{"compound": "uncovered TiN(100) compared with amorphous SiO2 having an OH density of 4.1 nm⁻²", "system": "initial uptake of tricarbonyl(1,3-cyclohexadiene)ruthenium after the inhibitor butanal (100 Pa; a full layer wherever it stays), precursor partial pressure 10 Pa", "method": "transition-state theory on optB88-vdW//r2SCAN+rVV10 (no better than guessing on published processes)", "remark": "r2SCAN+rVV10 missed its lab check on sticking probabilities; first steps on ideal surfaces, not a film's selectivity; one patch of a glass that a learned potential made; the limits are for a further step that takes 1 s or no time; the slab has a lower form; this approach missed its lab check on selectivity; uptake on SiO2 may be too low; uptake on TiN(100) may be too low", "lower bound on log₁₀(r_TiN(100)/r_SiO2) at 150 °C": -53.9, "lower bound on log₁₀(r_TiN(100)/r_SiO2) at 250 °C": -43.8, "lower bound on log₁₀(r_TiN(100)/r_SiO2) at 350 °C": -36.9, "log10(r_TiN(100)/r_SiO2) upper bound (150 °C)": -45.4, "log10(r_TiN(100)/r_SiO2) upper bound (250 °C)": -35.3, "log10(r_TiN(100)/r_SiO2) upper bound (350 °C)": -30.1}